Simulation summary

Q: What does r²SCAN give for Li2Al2TiSi3O12 (P21)?
A: The formation enthalpy is -3.04 eV per atom.

Q: What does r²SCAN give for Ho5Th3Ir2Al2 (F-43m)?
A: The formation enthalpy is -0.53 eV per atom.

Task: estimate the the study of a defect (r2SCAN, against HSE06's band edges) result for the Clᵢ defect in monoclinic Al₂GeO₅ (C2/c).
Answer: mid-gap defect formation energy in the most favourable chemical-potential limit 8.58 eV and formation energy of interstitial Cl at mid-gap, referenced to elemental Cl 7.38 eV

Task: estimate the r²SCAN result for monoclinic Sn₂Cu₃NaO₆ (C2/m).
Answer: magnetization M 0.00 μB per atom

Q: What does r²SCAN give for hexagonal SnPt₂Ba (P6₃/mmc)?
A: The bulk modulus K is 71 GPa.

Task: estimate the r²SCAN result for the neutral V_Zn defect in monoclinic Zn₃K₂H₈ (P2₁/c).
Answer: net magnetic moment of the vacancy supercell relative to the pristine supercell 0.00 μB

Q: What does r2SCAN+rVV10 give for tetragonal Al₂Rb₃Si₂ (I4/mmm)?
A: The magnetization M is 0.00 μB per atom.

Task: estimate the r2SCAN+rVV10 result for hexagonal Sr₃Ba₂Sb₃ (P6₃/mcm).
Answer: formation enthalpy -1.22 eV per atom

Q: What does PBEsol give for cubic Rh₆MnMg₄P₆ (Im3̄m)?
A: The average volume per atom is 13.7 Å³/atom.

Q: What does HSE06 give for tetragonal TaInSrBaO₆ (I4̄)?
A: The theoretical smallest direct band-gap energy E_g,dir is 5.90 eV.

Q: What does r2SCAN+rVV10 give for hexagonal Ba₃K₂Sb₃ (P6₃/mcm)?
A: The bulk modulus K is 24 GPa.

Task: estimate the r²SCAN result for BaY4Ge5 (Cmcm).
Answer: average volume per atom 26.0 Å³/atom